- RuZrSi in P6̄2m, shear strain of +2.25% between the [11̄00] and [112̄0] directions: DFT-PBE average DOS within approximately ±0.2 eV of the Fermi level 0.442 states/eV per atom